* Sr2MnInSe5 (space group Cmc21): r²SCAN+rVV10 mean Bader atomic volume of strontium 19.5 Å3, mean Bader atomic volume of manganese 12.7 Å3, mean Bader atomic volume of indium 19.4 Å3, mean Bader atomic volume of selenium 33.5 Å3
* ZnCu$_{4}$Ir (space group Cmmm): r2SCAN occupation n_5d per Ir atom 8.5, mean energy of the filled iridium 5d states measured from the Fermi level -2.52 eV, occupation n_3d per Cu atom 9.8, mean energy of the filled copper 3d states measured from the Fermi level -2.93 eV, occupation n_3d per Zn atom 10, mean energy of the filled zinc 3d states measured from the Fermi level -7.44 eV
* HfTaTe4 (space group C2/m): r²SCAN+rVV10 C46 -11.2 GPa
* AlCuGeTe$_{4}$ (space group I$\bar{4}$): r²SCAN+rVV10 E(VB) − E(VB−1) 0.00 eV
* Cu$_{2}$La$_{6}$C (space group P2$_{1}$/c): r2SCAN EFG V$_{zz}$ (Cu) 3.61 ×10²¹ V/m², η of the EFG at Cu 0.31, absolute value of eQV_zz/h at the copper nucleus 19.2 MHz, position of the highest-frequency peak in the copper NQR spectrum 9.74 MHz, EFG V$_{zz}$ (C) 0.30 ×10²¹ V/m², η of the EFG at C 0.87
* Ga$_{4}$Au$_{3}$CuLa$_{2}$ (space group P$\bar{4}$m2): r2SCAN dip position in the reflection spectrum 410 nm, dip reflectance 37 %
* Ir$_{2}$TaYSb$_{2}$ (space group Pmn2$_{1}$), 193Ir Mössbauer effect: r2SCAN average isomer shift relative to Ir metal 0.39 mm/s
* ZrMn$_{2}$Tl$_{2}$S$_{4}$ (space group C2/m): r2SCAN shortest Mn–S bond length 2.33 Å, shortest Zr–S bond length 2.65 Å, shortest Tl–S bond length 3.22 Å
* CaNaP$_{3}$O$_{9}$ (space group P$\bar{1}$): r2SCAN m$_{e}$* 0.53 m_0
* L12 Pd$_{3}$La (space group Pm$\bar{3}$m): r2SCAN ħω_p (intraband, unscreened) 4.61 eV, lowest plasmon energy 1.08 eV, threshold photon energy ħω_ib for interband absorption 1.67 eV, above-plasmon transparency window width 0.59 eV, α$_{s}$ (opaque sample) 53 %, fraction of daylight transmitted by a 10-nm-thick film 17 %
* Rb2HgNiF6 (space group Fm-3m): r²SCAN+U largest local spin moment inside an integration sphere 1.73 Bohr magnetons
* TcCrO$_{4}$Cl (space group P$\bar{1}$): r²SCAN+U electron DOS effective mass 7.7 m_0, effective density of states for electrons at T = 300 K 5.3e+20 per cm³, ΔE to next CB (same spin) 0.00 eV, effective hole mass 7.0 m_0, density of states effective mass of holes 6.3 m_0, effective density of states for holes at T = 300 K 4e+20 per cm³
* C$_{13}$H$_{18}$N$_{6}$O (space group P$\bar{1}$): r²SCAN+rVV10 effective mass of electrons at an angle of 9° to the crystallographic b axis 3.0 m_0, m$_{e}$* at 20° from a 8.1 m_0, electron effective mass perpendicular to the ab plane 38 m_0
* Np$_{2}$AcRb$_{3}$O$_{9}$ (space group P$\bar{3}$m1): HSE06 computed energy band gap 3.61 eV
* In$_{4}$AuPd$_{5}$ (space group P4/mmm): r2SCAN Pd 4d contribution to N(E$_{F}$) in states per eV per Pd atom 0.22, Au 5d contribution to N(E$_{F}$) in states per eV per Au atom 0.082, In 5s contribution to N(E$_{F}$) in states per eV per In atom 0.074, In 5p contribution to N(E$_{F}$) in states per eV per In atom 0.31
* CaLa3Bi4 (space group Pm-3m): r²SCAN+rVV10 interband ε$_{2}$ at 0.5 eV 16, interband ε$_{2}$ at 0.75 eV 18, interband ε$_{2}$ at 1 eV 12, interband ε$_{2}$ at 1.25 eV 8.9, interband ε$_{2}$ at 1.5 eV 7.4, interband ε$_{2}$ at 2 eV 7.6
* Au2PtAl (space group P4mm): r2SCAN occupation n_5d per Au atom 9.7, mean energy of the filled gold 5d states measured from the Fermi level -4.75 eV, occupation n_5d per Pt atom 9.1, mean energy of the filled platinum 5d states measured from the Fermi level -3.80 eV, occupation n_3p per Al atom 2.3, mean energy of the filled aluminum 3p states measured from the Fermi level -5.19 eV
* In$_{2}$CuSeS$_{3}$ (space group P1): HSE06 size of the largest magnetic moment inside any copper atomic sphere 0.48 Bohr magnetons, size of the largest magnetic moment inside any selenium atomic sphere 0.12 Bohr magnetons
* CrPSe$_{4}$ (space group P$\bar{1}$): r²SCAN+rVV10 shear modulus G 11.6 GPa, E 29.0 GPa, lateral contraction ratio ν 0.25, density ρ 4.40 g cm⁻³, B 14.8 GPa, universal anisotropy index A^U 4.2
* K$_{3}$I$_{2}$Br (space group P$\bar{3}$m1): r²SCAN+rVV10 mean Bader atomic volume of potassium 22.6 Å3, mean Bader atomic volume of iodine 61.4 Å3, mean Bader atomic volume of bromine 49.9 Å3
* TiTaFe4 (space group F-43m): r2SCAN interband ε$_{2}$ at 0.5 eV 50, interband ε$_{2}$ at 0.75 eV 40, interband ε$_{2}$ at 1 eV 37, interband ε$_{2}$ at 1.25 eV 35, interband ε$_{2}$ at 1.5 eV 34, interband ε$_{2}$ at 2 eV 32
* Fr2NpCl6 (space group P-3m1): HSE06 computed energy band gap 3.70 eV
* PdY$_{2}$La (space group P4/mmm): r2SCAN occupation n_4d per Pd atom 9.3, mean energy of the filled palladium 4d states measured from the Fermi level -3.36 eV
* GaPtMg$_{2}$Sr (space group I4mm): r2SCAN absolute value of eQV_zz/h at the magnesium nucleus 4.82 MHz, position of the highest-frequency peak in the magnesium NQR spectrum 1.38 MHz, EFG V$_{zz}$ (Ga) -5.84 ×10²¹ V/m², η of the EFG at Ga 0.00, absolute value of eQV_zz/h at the gallium nucleus 24.1 MHz, position of the highest-frequency peak in the gallium NQR spectrum 12.1 MHz